Computed values

| crystal | system | theory | remark | result |
|---|---|---|---|---|
| O dangling bond (single Si back-bond) near SiO2 on Si(001), model no. 2 | 3.8 Å into the amorphous SiO2 from interface 2 | DFT-HSE06 | one site in one model; one charge is only metastable; its depth differs with its charge; this method missed its lab check | (0/-1) charge transition level above the Si VBM -0.39 eV |
| interstitial H near the interfaces of the HfO2/SiO2 stack on Si(110) | 2.3 Å into the amorphous HfO2 from interface 3, the second interface of SiO2 with HfO2, bonded to 1 O at charge +1, bonded to 3 Hf at charge -1 | HISS | one site in one model; one charge is only metastable; its depth differs with its charge; the same calculation in HSE06 missed its lab check | (+1/0) charge transition level above the Si VBM 3.32 eV; (+1/-1) charge transition level above the Si VBM 1.51 eV |